First-principles data

NASICON-type KSn<sub>2</sub>(PO<sub>4</sub>)<sub>3</sub> by DFT-r2SCAN -> rms displacement along one axis at 298 K (K) 0.171 Å, rms displacement along one axis at 298 K (Sn) 0.064 Å, rms displacement along one axis at 298 K (P) 0.067 Å, rms displacement along one axis at 298 K (O) 0.101 Å
Zr9Mo4Fe (P63/mmc) by DFT-r2SCAN -> rms displacement along one axis at 298 K (Zr) 0.084 Å, rms displacement along one axis at 298 K (Mo) 0.074 Å, rms displacement along one axis at 298 K (Fe) 0.088 Å